Calculated properties

CHCHCHCHC_ads → CCHCHCHC_ads + H_ads on silicon-terminated Mo5Si3(110) by harmonic transition-state theory on r²SCAN+rVV10//rev-vdW-DF2 (remark: the same calculation in rev-vdW-DF2 missed its lab check on barriers) => log10 of the forward rate coefficient in s⁻¹ at 200 °C 7.3, log10 of the forward rate coefficient in s⁻¹ at 300 °C 8.4, log10 of the forward rate coefficient in s⁻¹ at 400 °C 9.3, log10 of the backward rate constant in site⁻¹ s⁻¹ at 300 °C and unit coverages 3.9
Ni(N,N,N',N'-tetramethylethylenediamine)Cl2* + AlCl2* → Ni(N,N,N',N'-tetramethylethylenediamine)Cl* + AlCl3* on Al-terminated Ni2Al3(10-11), tmeda: tetramethylethylenediamine by harmonic transition-state theory on rev-vdW-DF2 (remark: this method missed its lab check on barriers) => log10 of the forward rate constant in site⁻¹ s⁻¹ at 200 °C and unit coverages 10.0, log10 of the forward rate constant in site⁻¹ s⁻¹ at 300 °C and unit coverages 10.5, log10 of the forward rate constant in site⁻¹ s⁻¹ at 400 °C and unit coverages 10.8, log10 of the backward rate constant in site⁻¹ s⁻¹ at 300 °C and unit coverages 4.6
an O dangling bond (backed by two Al) near the interface of amorphous Al2O3 on monolayer MoS2, 2.1 Å into the amorphous Al2O3 from interface 2, total charge 0, reaction: O-H → bare O + H on a nearby anion by HSE06+D3(BJ) + transition-state theory with a kT/h prefactor (remark: one path at one site in one model; not checked against measurements) => base-10 logarithm of the zero-point-corrected forward rate in s⁻¹ at 125 °C -3.6, base-10 logarithm of the zero-point-corrected forward rate in s⁻¹ at 400 °C 3.4, log10(k_reverse [s⁻¹]) at 125 °C, incl. ZPE 9.3, log10(k_reverse [s⁻¹]) at 400 °C, incl. ZPE 11.0
bare (010) β-Ga2O3, C atom (in C4F5; bonded to F and 2 C, and to Ga of the surface) of reacted hexafluorobutadiene (split into F (on Ga) and C4F5 (on Ga and O)), θ = 0.73 nm⁻² by PBEsol ΔSCF on r²SCAN+rVV10 geometries (remark: not checked against measurements; the surface is metastable, as it has a lower form; other products may be lower) => core-level C 1s binding-energy shift relative to C bonded to 2 C and F in gaseous C4F6 -1.50 eV
inward migration of O at the IrSi(011) surface with Si termination, axis convention b < a < c, the least-bound O of an adlayer with θ(O) = 5.1 nm⁻² (4 per cell), other O atoms remaining on the surface, hop from the preferred adsorption site to the preferred site 0–2.15 Å deep by rev-vdW-DF2 (remark: not checked against measurements; the layer reconstructs the surface, and other reconstructions may be lower; metastable, as a structure with a displaced host atom lies lower; a whole plane shifted sideways, so it may depend on the slab's size; the saddle leads to a state with another adatom moved) => overall electronic energy barrier (w/o ZPVE) 1.30 eV
otherwise Cl-covered Ge(001)-2×1, reaction BCl3(g) → BCl2* + Cl* (dissociative adsorption) at the two atoms of one dimer (bare Ge and bare Ge), 2.56 nm² cell by transition-state theory on rev-vdW-DF2//r²SCAN+rVV10 (remark: r2SCAN+rVV10 missed its lab check on barriers; a barrierless path may exist) => log10 r (r in s⁻¹ per free site), from the gas phase at 1 Torr and 300 °C 3.4, log10 r (r in s⁻¹ per free site), from the gas phase at 1 Torr and 400 °C 3.1, log10 r (r in s⁻¹ per free site), from the gas phase at 1 Torr and 500 °C 2.9, base-10 logarithm of the rate constant (s⁻¹) at 300 °C, with the adsorbed state as the initial state 10.3, base-10 logarithm of the rate constant (s⁻¹) at 400 °C, with the adsorbed state as the initial state 10.5, base-10 logarithm of the rate constant (s⁻¹) at 500 °C, with the adsorbed state as the initial state 10.7
amorphous InGaO_x (In/Ga = 1/2), O atom (bonded to 2 In and 2 Ga; to 1 In and 2 Ga without the defect; 3.57 Å from the defect) at an O vacancy with one H 3.6 Å away (charge -1; as H on metal; the missing O was bonded to 1 In and 2 Ga; the metals nearest to the vacant site are In at 1.5 Å, Ga at 1.7 Å, In at 2.5 Å, Ga at 3.0 Å and Ga at 3.3 Å) by r²SCAN (remark: such values missed their lab check; a learned potential made the glass; metals trap two of the electrons, and in HSE06 such forms are almost never as stable as charge +1) => ¹⁷O quadrupolar coupling constant C_Q 2.36 MHz, EFG asymmetry parameter η 0.49
beryllium- and germanium-codoped wurtzite GaN, with 25% and 25% of cation sites occupied, respectively, σ = 0, monodomain, single SQS configuration, Ga24Be12Ge12N48 by GGA-PBEsol (remark: the same calculation in r2SCAN+rVV10 missed its lab check) => piezoelectric coefficient d33 1.8 pm/V, piezoelectric coefficient d31 -1.0 pm/V, piezoelectric coefficient d15 -1.9 pm/V, effective d33,f of a film clamped by its substrate, along c 1.40 pm/V
vanadium aluminum carbide (P63/mmc), vacancy-mediated Sb diffusion, substituting for Al, as a complex with a vacant Al site by r²SCAN (remark: not checked against measurements) => solute–vacancy binding enthalpy at 0 K (positive when the pair is bound) 0.59 eV
gallium phosphide, Cl substitutional on P, defect charge of 0 by r²SCAN (remark: such values missed their lab check, which had only other elements; one k-point can split like atoms by about 0.3 eV) => initial-state Ga 2p core-level shift ΔEB with respect to the perfect crystal for the atom at 4.3 Å from the defect centre 0.06 eV, initial-state chemical shift of the P 2p binding energy with respect to the defect-free host, averaged over 2 atoms located 4.6 Å from the center of the defect -0.15 eV
MoCp(CO)2(NO) adsorbed on Mo(110) precovered with 4.6 O per nm², surface cell area 1.75 nm² by rev-vdW-DF2 => shortest Mo(adsorbate)–Mo(surface) bond length 2.79 Å, shortest interfacial C–Mo bond, adsorbate C to surface Mo 2.21 Å, shortest interfacial O–Mo bond, adsorbate O to surface Mo 2.10 Å, shortest interfacial N–Mo bond, adsorbate N to surface Mo 2.09 Å, longest Mo-C bond length in the adsorbate 2.35 Å, longest C–C bond in the adsorbed species 1.43 Å
c-indium oxide, Hg substitutional on In, charge 0, spin 1/2, on the In site with 6 O at a mean 2.19 Å, about C2 symmetry, nucleus: In with 6 O at 2.14 to 2.23 Å, 4.35 Å from the atom with the most spin, mean of 2 alike by HSE (remark: the isotropic part lacks core polarization) => ¹¹⁵In hyperfine A-tensor eigenvalue with the smallest absolute value -29.3 MHz, A(¹¹⁵In) principal value (second largest in magnitude) -29.7 MHz, A(¹¹⁵In) principal value (largest in magnitude) -30.9 MHz
amorphous InGaO_x (In/Ga = 2/1), O atom (bonded to 4 In; 2.61 Å from the defect) at an O vacancy with one H 4.3 Å away (charge -1; as H on metal; the missing O was bonded to 2 In and 1 Ga; the metals nearest to the vacant site are In at 1.8 Å, In at 2.0 Å, In at 2.2 Å, In at 2.3 Å and In at 3.8 Å) by r²SCAN (remark: not checked against measurements; a learned potential made the glass; it may ionize in a larger cell; metals trap two of the electrons, and in HSE06 such forms are almost never as stable as charge +1; without the cell's charged background, about 0.2 eV higher per unit of positive charge; with the core hole its sign may differ) => O 1s binding energy shift without final-state effects, relative to the O average in the defect-free film -0.23 eV, O 1s binding energy shift in the initial-state approximation, relative to the same atom without the defect 0.18 eV
monoclinic hafnium oxide (P21/c), Si–Si defect pair (Si_Hf–Si_Hf), net spin moment: 1 μB for charge +1, 0 μB for charge 0 by DD-r²SCAN (remark: such values missed their lab check) => photon energy of vertical emission on electron capture at charge +1, if radiative 3.34 eV
pristine CoSi2(111) terminated by a complete Si–Co–Si triple layer, surface Co atom (bonded to 5 Si, and to O of the adsorbate; 0.5 Å below the adsorbate-free surface's top heavy atom) beside reacted RuO4 (split into O3Ru (on Co and Si) and O (on Co and Si)), θ = 0.91 nm⁻² by r²SCAN on r²SCAN+rVV10 geometries (remark: other products may be lower) => ground-state partial charge on Co from Bader analysis -0.43 e, final-state Bader charge of Co, including the core-hole charge -0.28 e
bare rutile TiO2(110), ordered monolayer of the carboxylic acid C13H23F3O2 (R-COOH → RCOO* + H*, R = 12,12,12-trifluorododecyl, H* on a surface anion), 3.92 molecules/nm², 3 per cell by BEEF-vdW on rev-vdW-DF2 geometries (remark: not checked against measurements; sensitive to the slab's thickness; not every molecule is bonded to the surface; protons moved, so the layer isn't quite the equation's product) => energy change per molecule on reaction of the gas with the uncoated surface (negative if energy is released) -1.99 eV
amorphous InZnO_x (In/Zn = 1/3), Zn atom (bonded to 4 O at 1.96 to 2.04 Å) (the lower in coupling of 2 such), quenched structure 6, no defects by LAK on r²SCAN geometries (remark: such values missed their lab check; a learned potential made the glass) => QCC C_Q for Zn-67 -18.8 MHz
clean RuAl(110), ordered monolayer of the carboxylic acid C7H5F9O2 (R-COOH → RCOO* + ½ H2, R = 1H,1H,2H,2H-perfluorohexyl), 2.28 molecules/nm², 2 per cell by r²SCAN+rVV10 on rev-vdW-DF2 geometries (remark: not checked against measurements; r2SCAN+rVV10's magnetism here may be an artefact) => energy change per molecule on reaction of the gas with the uncoated surface (negative if energy is released) -1.83 eV, substrate workfunction (WF) before SAM deposition 4.82 eV
amorphous GaZnO_x (Ga/Zn = 5/1), O atom (bonded to 3 Ga and 1 Zn at 1.88 to 2.20 Å), quenched structure 4, no defects by r²SCAN with semicore states (remark: such values missed their lab check; a learned potential made the glass) => ¹⁷O quadrupolar coupling constant C_Q 4.26 MHz
Zr–N bond cleavage in Zr(OH)3-NHZr(OH)3 (a cluster model of an oxidized zirconium nitride surface) by H3PO4 in aqueous solution, 3 extra explicit H2O, [etchant] = 1 M, incoming ligand coordinates to the metal first by PBE0-D3(BJ)/SMD//B3LYP-D4 (remark: this method missed its lab check; the metal has fewer neighbors than in many solids, so may react far more easily than its film; the metal may hold too few waters; ωB97M-V's barriers on metals are below measured ones; forms with a further bridge, which can be much lower, were left out) => ΔG‡(25 °C, largest rise from reactants or any earlier minimum, incl. off-path) 61.5 kJ mol⁻¹, log10 of the Eyring rate constant per bond (s⁻¹) at 25 °C and 1 M etchant 2.0
wurtzite GaN (P63mc), Mo on Ga's site, charge +2, spin 1/2, about Cs symmetry, nucleus: Mo with 4 N at 1.90 to 1.93 Å, part of the defect and with the most spin by DD-PBE0 on HSE06 geometries (remark: transition-metal guests' couplings missed their lab check; the orbital term is left out, and may be large) => a_iso for molybdenum-95 66.4 MHz, molybdenum-95 axial hyperfine coupling b (A∥ = a + 2b) 29.8 MHz
surface reaction AlBrI* → AlI* + Br* on aluminum-terminated D023-ZrAl3(110) by rev-vdW-DF2 => Al-Br bond length in the transition state (breaking bond) 3.10 Å, ν_imag of the transition state (magnitude, slab frozen) 58 1/cm, net Bader charge of the adsorbate at the transition state -0.90 e, ΔE_ZPE‡ for the forward reaction -0.01 eV
a-HfO2/ML-MoS2, Cl on S's site with added H (charge +2; 0.6 Å into the monolayer MoS2 from the interface; nearest its centre are Cl at 1.5 Å, H at 1.5 Å and O at 1.9 Å) in a stack by PBEsol on HSE06+D3(BJ) geometries (remark: atoms' shifts narrowly missed their lab check; one small model of the interface) => defect-induced initial-state S 2p binding-energy shift for one atom 4.2 Å from the defect center (lower-valued of 2 site types at that distance) 0.39 eV, initial-state S 2p BE shift due to the defect for the atom with the higher of 2 distinct values 4.2 Å from its center 0.53 eV, defect-induced initial-state O 1s core-level shift for one atom 4.3 Å from the defect center 0.21 eV, defect-induced initial-state O 1s core-level shift for one atom 4.4 Å from the defect center 0.33 eV, defect-induced initial-state S 2p core-level shift for one atom 4.5 Å from the defect center 0.37 eV
α-cristobalite SiO2(101) with 4.9 single silanols per nm², C atom (in a molecule with no bond to the surface; bonded to 3 H and N; one of 6 alike) of intact adsorbed ZrCp(NMe2)3, coverage 0.61 per nm² by r²SCAN on r²SCAN+rVV10 geometries (remark: at best metastable, as a reacted form is lower) => ground-state partial charge on C from Bader analysis 0.33 e, final-state Bader charge of C, including the core-hole charge -0.77 e, Bader electrons gained by the adsorbate upon core-hole creation (overestimates the charge transfer) 0.06, range of initial-state C 1s core-level shifts among like atoms (max − min) 0.66 eV
titanium monosilicide (Pnma), randomly located silicon vacancy defects (V_Si), defect concentration 24% on the Si sublattice, 12.0 per 100 sites overall, FM starting configuration by GGA-PBEsol (remark: the lattice partly rebuilt itself on relaxing; a cell changed shape, which a film might not allow; not fully relaxed; relaxed without spin) => site-averaged absolute magnetic moment 0.00 Bohr magnetons, highest absolute value of the atom-resolved magnetic moments mi 0.15 Bohr magnetons
tantalum carbide (Fm-3m), molybdenum atoms randomly occupying tantalum lattice sites, concentration 24% on the tantalum sublattice, 12.0 per 100 sites overall by GGA-PBEsol => typical Mo–Mo NN distance 2.91 Å, typical shortest Mo–Ta distance for each Mo atom 3.01 Å, typical shortest Mo–C distance for each Mo atom 2.14 Å, typical Ta–Ta NN distance 3.09 Å, typical shortest Ta–C distance for each Ta atom 2.18 Å, typical C–C NN distance 3.09 Å
O-deficient, Tb-doped monoclinic Hf0.5Zr0.5O2 (P21/c), 6.25% of cation sites holding Tb and 1.56% of O sites empty for charge neutrality, σ = 0, single SQS configuration, Hf15Zr15Tb2O63 by r²SCAN (remark: not checked against measurements) => tr(ε∞)/3 4.62
gas-phase reaction Si(CH3)3(OCH3) + SiCl(OSiH3)3 → SiCl(CH3)3 + Si(OCH3)(OSiH3)3, second reactant: a molecular model of a chloride; surface modeled: silica by transition-state theory with Eckart tunneling on r²SCAN-D4//ωB97X-D3(BJ) (remark: not checked against measurements; part of the path wasn't followed, so the barrier may be higher; a lower saddle may exist) => log10 k_HPL at 100 °C (k in cm³/molecule/s) -31.8, log10 k_HPL at 200 °C (k in cm³/molecule/s) -28.7, log10 k_HPL at 300 °C (k in cm³/molecule/s) -26.6, log10 k_HPL at 400 °C (k in cm³/molecule/s) -25.1
reaction Ti(CH3CH(CH3)O)4* → Ti(CH3CH(CH3)O)3(CH3C(CH3)O)* + H* on Si-terminated C54-TiSi2(111) precovered with 8.8 Si per nm², surface cell area 1.82 nm² by optB88-vdW//rev-vdW-DF2 (remark: the same calculation in rev-vdW-DF2 missed its lab check on clean surfaces' barriers; the barrier may be too high, as the path starts above the reactants' lowest state; the search may have missed a lower arrangement of the layer) => energy barrier for the surface reaction from the adsorbed initial state 1.73 eV, apparent activation barrier, referenced to the gas-phase reactant -0.23 eV
ditungsten carbide (P-31m), K in solid solution, rich limits from the elemental reference phases or the onset of spontaneous vacancy formation, neglecting secondary compound phases by r²SCAN (remark: this method missed its lab check) => W-rich equilibrium activation enthalpy of diffusion via V_W, with its most stable site as the zero of energy 4.02 eV, equilibrium Ea for W-vacancy-assisted diffusion from the ground-state site, C-rich 3.98 eV
Ge-O bond breaking by H3PO4(aq) in SiGe modeled as a GeH(SiH3)2-OH cluster, 3 additional explicit water molecules, 1 M etchant, associative mechanism by r²SCAN-D4/SMD//B3LYP-D4 (remark: this method missed its lab check; no saddle was found, so a constrained structure stands in for it) => Gibbs free energy change ΔG on going from the separated reactants to the second TS (Ge–O scission) at 25 °C 15.0 kJ mol⁻¹
reaction Al(CH3)2Cl* → Al(CH3)2* + Cl* on Al-terminated γ-TiAl(110) precovered with 17.5 Al per nm², surface cell area 1.37 nm² by optB88-vdW//rev-vdW-DF2 (remark: the same calculation in rev-vdW-DF2 missed its lab check on clean surfaces' barriers) => apparent activation barrier, referenced to the gas-phase reactant -0.88 eV, TS energy shift, covered minus clean surface, gas-referenced 0.20 eV